formula  functional  calculated band gap [eV]
3R-CoAgO2  HSE06 hybrid DFT  2.74